[r2SCAN on r2SCAN+rVV10 geometries] bare (110) face of RuAl, Si atom (in C2H6Si; bonded to 2 C, and to 2 Ru of the surface) of reacted SiMe2Cl2 (split into C2H6Si (on Ru) and 2 × Cl (on Al and Ru)), adsorbed at an areal density of 1.00/nm² (remark: other products may be lower): Bader effective charge of silicon in the ground state = 1.83 e, atoms-in-molecules (AIM) charge on Si with the core vacancy present and its charge counted = 0.76 e, Bader electron gain ΔN of the adsorbate in response to core ionization (overestimates the transferred charge) = 1.41
[r2SCAN on r2SCAN+rVV10 geometries] 4H-SiC(0001) surface whose top silicon atoms each carry one chemisorbed OH, Si atom (in C3H9Si; bonded to 3 C, and to O of the surface) of the adsorbed product of the step O-H* + SiMe3(NMe2) → O-SiMe3* + HNMe2, adsorbed at an areal density of 1.02/nm² (remark: an idealized termination; the product may have lower forms): Bader effective charge of silicon in the ground state = 2.91 e, atoms-in-molecules (AIM) charge on Si with the core vacancy present and its charge counted = 2.19 e, Bader electron gain ΔN of the adsorbate in response to core ionization (overestimates the transferred charge) = 0.22
[r²SCAN] alpha-quartz SiO2 in P3221, interstitial Au, charge +1, atom: Si with 4 O at 1.59 to 1.69 Å, 2.9 Å from the defect: ground-state partial charge on silicon from Bader analysis = 3.23 e, shift in the QTAIM atomic charge of Si from its value in the defect-free crystal = 0.00 e
[r2SCAN on r2SCAN+rVV10 geometries] gaseous tetrakis(isocyanato)silane (Si(NCO)4), Si atom (bonded to 4 N), isolated molecule: Bader effective charge of silicon in the ground state = 3.19 e, atoms-in-molecules (AIM) charge on Si with the core vacancy present and its charge counted = 3.35 e
[r2SCAN on r2SCAN+rVV10 geometries] Si(100)-(2×1) with one OH and one H coadsorbed on each dimer in a non-alternating arrangement along the row, surface Si atom (bonded to H and 2 Si, and to Sn of the adsorbate; 1.5 Å below the adsorbate-free surface's top heavy atom) beside reacted Sn(NMe2)4 (split into C6H19N3Sn (with H from the slab, on Si) and C2H6N (on Si)), adsorbed at an areal density of 0.85/nm² (remark: other products may be lower): Bader effective charge of silicon in the ground state = 0.41 e, atoms-in-molecules (AIM) charge on Si with the core vacancy present and its charge counted = -0.53 e
[r²SCAN] bixbyite indium(III) oxide in Ia-3, no. 206, Si(In)–Si(In), charge +2, on the In site with 6 O at 2.13 to 2.23 Å, atom: Si with 4 O at 1.66 to 1.69 Å, part of the defect: ground-state partial charge on silicon from Bader analysis = 3.16 e
[r2SCAN on r2SCAN+rVV10 geometries] bare NiSi (010) substrate (Pnma axes, b < a, c), surface Si atom (bonded to 4 Ni and Si, and to N of the adsorbate; level with the adsorbate-free surface's top heavy atom) beside intact adsorbed trisilylamine, adsorbed at an areal density of 0.89/nm² (remark: the thin slab distorts; the surface is metastable, as it has a lower form; partly dissociated, with a bond stretched by over 18%; at best metastable, as a reacted form is lower): Bader effective charge of silicon in the ground state = 0.86 e, atoms-in-molecules (AIM) charge on Si with the core vacancy present and its charge counted = 0.06 e
[r2SCAN on r2SCAN+rVV10 geometries] bare amorphous InGaZnO4, Si atom (in Cl2HSi; bonded to H and 2 Cl, and to O of the surface) of reacted SiHCl3 (split into Cl2HSi (on O and Zn) and Cl (on Ga)), coverage 0.86 per nm² (remark: one small patch, and a learned potential made the glass; other products may be lower): Bader effective charge of silicon in the ground state = 2.90 e, atoms-in-molecules (AIM) charge on Si with the core vacancy present and its charge counted = 2.44 e, Bader electron gain ΔN of the adsorbate in response to core ionization (overestimates the transferred charge) = 0.32